First-principles data

At the HSE06 with spin-orbit coupling level, tetraindium triselenide (Pnnm) shows a HSE06+SOC band gap of 0.59 eV, a VB-edge spin splitting Δv from HSE06 of 0.000 meV, a HSE06 linear spin-splitting constant α_VBM of 0.00 eV Å, a relative weight of the Rashba component in the HSE06 valence-band-edge spin texture of 0.00 %, a spin splitting at the bottom of the conduction band with the HSE06 hybrid functional of 0.000 meV and a CBM k-linear spin-splitting strength (HSE06+SOC) of 0.00 eV Å. As measured, In4Se3 (Pnnm) has a band gap of 0.64 eV (orthorhombic, direct).
At the HSE06 with spin-orbit coupling level, BiScS3 (Pnma) shows a HSE06+SOC band gap of 1.89 eV, a VB-edge spin splitting Δv from HSE06 of 0.000 meV, a HSE06 linear spin-splitting constant α_VBM of 0.00 eV Å, a relative weight of the Rashba component in the HSE06 valence-band-edge spin texture of 0.00 %, a spin splitting at the bottom of the conduction band with the HSE06 hybrid functional of 0.000 meV and a CBM k-linear spin-splitting strength (HSE06+SOC) of 0.00 eV Å.
At the HSE06 with spin-orbit coupling level, Cu2ZnSiTeSe3 (P1) shows a HSE06+SOC band gap of 1.71 eV, a spin-orbit split-off energy ΔSO (HSE06) of 0.370 eV, a VB-edge spin splitting Δv from HSE06 of 2 meV, a HSE06 linear spin-splitting constant α_VBM of 0.20 eV Å, a relative weight of the Rashba component in the HSE06 valence-band-edge spin texture of 47 % and a proportion of spin along one axis at the top of the valence band (HSE06 functional) of 100 %.